DFT results

Calculations on the Nb_{Zr}-O_{i} associate in monoclinic ZrO2 in P21/c (charge -2, spin 1/2, about C1 symmetry, nucleus: Nb with 8 O at 2.04 to 2.39 Å, part of the defect and with the most spin) with PBEsol on HSE06 geometries (remark: not checked against measurements) yield a C_Q(⁹³Nb) of 68.6 MHz.